Compound; Space group; Case; Functional; Remark; Result
α-Al2O3; R-3c; interstitial Mo, net spin 3 μB at charge +3 and 2 μB at charge +2; r2SCAN; the same atoms are lower as another defect; "mass-weighted displacement ΔQ between the charge states (+3/+2) 1.53 amu^½ Å; largest displacement of an atom between the charge states (+3/+2) 0.12 Å"
Zn_Hf near the a-HfO2/a-InGaZn4O7 interface; -; z = 1.0 Å into a-HfO2 (z = 0 at interface 2), bonding neighbors: 7 O; HSE06; "one site in one model; includes a wider rearrangement of the stack; involves a charge at which the stack's own anions bond to each other; not converged with the cell's size; this method missed its lab check; includes rebonding"; mass-weighted displacement ΔQ between the charge states (+2/0) 28.8 amu^½ Å
HZO; Pc; yttrium-hydrogen pair (Y_Zr–H_i), total magnetic moment 0 μB for q = 0 and 1 μB for q = -1; DD-r²SCAN; one charge is never the lowest (negative U); "mass-weighted displacement ΔQ between the charge states (0/-1) 1.98 amu^½ Å; largest displacement of an atom between the charge states (0/-1) 0.47 Å"
baddeleyite (zirconia); -; beryllium on the zirconium site (Be_Zr), net magnetization 0 μB (q = 0), 1 μB (q = -1), metastable geometry for q = -1; DD-r²SCAN; "it has rearranged away from the named sites; the same atoms are lower as another defect; one charge is never the lowest (negative U)"; "mass-weighted displacement ΔQ between the charge states (0/-1) 6.32 amu^½ Å; largest displacement of an atom between the charge states (0/-1) 0.88 Å"
bixbyite indium oxide; Ia-3; technetium on the indium site (Tc_In), 6-fold O-coordinated In site, mean distance 2.19 Å, total magnetic moment 2 μB for q = +2 and 3 μB for q = +1, metastable configuration for q = +1; r2SCAN; -; "mass-weighted displacement ΔQ between the charge states (+2/+1) 2.15 amu^½ Å; largest displacement of an atom between the charge states (+2/+1) 0.16 Å"
cubic gallium arsenide; -; tantalum at an interstitial site (Ta_i), total magnetic moment 2 μB for q = +1 and 1 μB for q = 0; DD-r²SCAN; -; "mass-weighted displacement ΔQ between the charge states (+1/0) 3.46 amu^½ Å; largest displacement of an atom between the charge states (+1/0) 0.15 Å"
diamond cubic silicon; Fd-3m; gold-oxygen pair (Au_Si–O_i), total magnetic moment 0 μB for q = +1 and 1 μB for q = 0; HISS; -; "mass-weighted displacement ΔQ between the charge states (+1/0) 1.51 amu^½ Å; largest displacement of an atom between the charge states (+1/0) 0.09 Å"
wurtzite aluminum nitride; -; arsenic on the aluminum site (As_Al), total magnetic moment 0 μB for q = 0 and 1 μB for q = -1; HSE06; one charge is never the lowest (negative U); "mass-weighted displacement ΔQ between the charge states (0/-1) 3.43 amu^½ Å; largest displacement of an atom between the charge states (0/-1) 0.36 Å"
4H-silicon carbide; -; beryllium-magnesium pair (Be_Si–Mg_Si), at two h-type Si lattice sites, spin moment 2 μB in the 0 charge state and 1 μB in the -1 charge state, the -1 state being metastable rather than the lowest-energy form; HSE06; the spin is unsure; "mass-weighted displacement ΔQ between the charge states (0/-1) 0.76 amu^½ Å; largest displacement of an atom between the charge states (0/-1) 0.07 Å"
monoclinic hafnium oxide; P21/c; yttrium-hydrogen pair (Y_Hf–H_i), total magnetic moment 0 μB for q = 0 and 1 μB for q = -1; r2SCAN; "one charge is never the lowest (negative U); one charge would lose its carrier to a band"; "mass-weighted displacement ΔQ between the charge states (0/-1) 2.05 amu^½ Å; largest displacement of an atom between the charge states (0/-1) 0.17 Å"
BN; F-43m; B on N's site, net spin 0 μB at charge +2 and 1 μB at charge +1; DD-r²SCAN; the spin is unsure; "mass-weighted displacement ΔQ between the charge states (+2/+1) 0.93 amu^½ Å; largest displacement of an atom between the charge states (+2/+1) 0.21 Å"
rhombohedral LaAlO3; R-3c; Sn on Al's site, net spin 1 μB at charge 0 and 0 μB at charge -1; HSE06; one charge is never the lowest (negative U); "mass-weighted displacement ΔQ between the charge states (0/-1) 3.27 amu^½ Å; largest displacement of an atom between the charge states (0/-1) 0.34 Å"
N vacancy near the interface of Si3N4 deposited on the polar faces of Al0.25Ga0.75N; -; 3.9 Å from interface 1 toward the Al0.25Ga0.75N bulk, metal-polar (0001) Al0.25Ga0.75N/Si3N4 boundary, bonds to 4 Ga; HSE06; "one site in one model; this method missed its lab check; includes rebonding"; mass-weighted displacement ΔQ between the charge states (+3/+1) 7.7 amu^½ Å
α-quartz SiO2; P3221; F on O's site next to Hf on Si's site, net spin 1 μB at charge 0 and 0 μB at charge -1, in a metastable form at charge -1; HSE06; "it has rearranged away from the named sites; one charge is never the lowest (negative U)"; "mass-weighted displacement ΔQ between the charge states (0/-1) 4.55 amu^½ Å; largest displacement of an atom between the charge states (0/-1) 0.69 Å"
zinc-blende SiGe; -; gold on the silicon site (Au_Si), alloy with ordered site occupancy, spin-only moment 0 μ_B at charge state -1, 1 μ_B at charge state -2; HISS; "the spin is unsure; the same atoms are lower as another defect"; "mass-weighted displacement ΔQ between the charge states (-1/-2) 2.01 amu^½ Å; largest displacement of an atom between the charge states (-1/-2) 0.08 Å"
beta-Si3N4; P63/m; Ti on Si's site next to a vacancy of N, on the N site with 3 Si neighbours at a mean 1.73 Å, net spin 1 μB at charge 0 and 0 μB at charge -1; HSE06; -; "mass-weighted displacement ΔQ between the charge states (0/-1) 1.67 amu^½ Å; largest displacement of an atom between the charge states (0/-1) 0.16 Å"
gallium interstitial close to the amorphous Al2O3/amorphous InGaZn4O7 interface; -; located 0.2 Å inside the amorphous Al2O3 layer from interface 1, coordinated by 4 O at charge +3 and by 3 O + 2 Zn at charge +1; HSE06; "one site in one model; one charge is only metastable; includes a wider rearrangement of the stack; the defect moves or rebonds away from this site; not converged with the cell's size; its depth differs with its charge; this method missed its lab check; includes rebonding"; mass-weighted displacement ΔQ between the charge states (+3/+1) 27.5 amu^½ Å
rutile tin dioxide; P42/mnm; nitrogen on the oxygen site (N_O), total magnetic moment 2 μB for q = +1 and 1 μB for q = 0; HSE06; one charge is never the lowest (negative U); "mass-weighted displacement ΔQ between the charge states (+1/0) 3.00 amu^½ Å; largest displacement of an atom between the charge states (+1/0) 0.19 Å"
O vacancy near the interface of HfO2/SiO2 on Si(001) (model 2); -; in amorphous HfO2, 1.1 Å away from interface 3, which is the second interface between SiO2 and HfO2, with 2 bonds to Hf and 1 to Si; HSE06; "one site in one model; includes a wider rearrangement of the stack; not converged with the cell's size; a lower structure may be missing; this method missed its lab check; includes rebonding"; mass-weighted displacement ΔQ between the charge states (+2/0) 28.0 amu^½ Å
cubic Y2O3; Ia-3; vacancy of Y, on the Y site with 6 O neighbours at a mean 2.28 Å, net spin 3 μB at charge +2 and 2 μB at charge +1; HSE06; the spin is unsure; "mass-weighted displacement ΔQ between the charge states (+2/+1) 2.68 amu^½ Å; largest displacement of an atom between the charge states (+2/+1) 0.18 Å"
rutile GeO2; P42/mnm; N on O's site, net spin 0 μB at charge +3 and 1 μB at charge +2; HISS; "it has rearranged away from the named sites; one charge is never the lowest (negative U); the same atoms are lower as another defect"; "mass-weighted displacement ΔQ between the charge states (+3/+2) 5.35 amu^½ Å; largest displacement of an atom between the charge states (+3/+2) 0.68 Å"
wurtzite gallium nitride; P63mc; cadmium-magnesium pair (Cd_Ga–Mg_Ga), total magnetic moment 1 μB for q = -1 and 0 μB for q = -2; r2SCAN; the pair isn't bound at some charges; "mass-weighted displacement ΔQ between the charge states (-1/-2) 1.16 amu^½ Å; largest displacement of an atom between the charge states (-1/-2) 0.06 Å"
C; Fd-3m; Mg on C's site next to a vacancy of C, net spin 3 μB at charge -1 and 2 μB at charge -2; r2SCAN; the spin is unsure; "mass-weighted displacement ΔQ between the charge states (-1/-2) 0.39 amu^½ Å; largest displacement of an atom between the charge states (-1/-2) 0.04 Å"
interstitial H atom near the interface of a Si3N4 layer on Si(111); -; amorphous Si3N4 layer, 3.1 Å away from interface 2, bonded to 2 silicon atom(s) when the charge is +1 and 1 when it is -1; HSE06; "one site in one model; one charge is only metastable; includes a wider rearrangement of the stack; not converged with the cell's size; its depth differs with its charge; this method missed its lab check; includes rebonding"; mass-weighted displacement ΔQ between the charge states (+1/-1) 17.9 amu^½ Å
Ga_Hf near the a-HfO2/a-InGaZnO4 interface; -; z = 5.9 Å into a-HfO2 (z = 0 at interface 2), bonding neighbors: 7 O; HSE06; "one site in one model; a metastable level; involves a charge at which the stack's own anions bond to each other; this method missed its lab check; includes rebonding"; mass-weighted displacement ΔQ between the charge states (+1/0) 4.8 amu^½ Å
interstitial hydrogen near the interface of hexagonal BN on single-layer MoS2; -; 3.6 Å into the h-BN from interface 2, bonded to 1 N at charge +1, bonded to 2 B at charge -1; HSE06+D3(BJ); "one site in one model; one charge is only metastable; includes a wider rearrangement of the stack; not converged with the cell's size; this method missed its lab check; includes rebonding"; mass-weighted displacement ΔQ between the charge states (+1/-1) 38.3 amu^½ Å
Al_Hf near the a-HfO2/a-Al2O3 interface; -; z = 1.1 Å into a-HfO2 (z = 0 at interface 2), bonding neighbors: 6 O; HSE06; "one site in one model; includes a wider rearrangement of the stack; involves a charge at which the stack's own anions bond to each other; not converged with the cell's size; this method missed its lab check; includes rebonding"; mass-weighted displacement ΔQ between the charge states (+1/-1) 19.6 amu^½ Å
oxygen vacancy near the interface of silicon (110) with SiO2; -; z = 2.6 Å into a-SiO2 (z = 0 at interface 2), bonding neighbors: 2 Si; HSE06; "one site in one model; one charge is only metastable; its rebonding leaves an atom further out short of a bond; this method missed its lab check; includes rebonding"; mass-weighted displacement ΔQ between the charge states (+2/0) 16.3 amu^½ Å
antiferrodistortive strontium titanate; -; iridium on the titanium site (Ir_Ti), total magnetic moment 2 μB for q = +1 and 1 μB for q = 0; HISS; "depends on the cell's size; may include a distortion of the host itself"; "mass-weighted displacement ΔQ between the charge states (+1/0) 1.67 amu^½ Å; largest displacement of an atom between the charge states (+1/0) 0.10 Å"
monoclinic gallium oxide; -; nitrogen-vacancy pair (N_O–Va_Ga), Ga site with 4 O neighbours at a mean 1.84 Å and O site with 3 Ga neighbours at a mean 1.87 Å, magnetic moment 2 μ_B at q = 0 and 1 μ_B at q = -1; HISS; one charge is never the lowest (negative U); "mass-weighted displacement ΔQ between the charge states (0/-1) 4.53 amu^½ Å; largest displacement of an atom between the charge states (0/-1) 0.41 Å"